r²SCAN predicts that tetragonal Mg3Y2Hf (space group P4/mmm) has a formation energy of 0.01 eV per atom. r²SCAN predicts that monoclinic Mg4S2SeTe (space group Cm) has a formation energy of -1.40 eV per atom.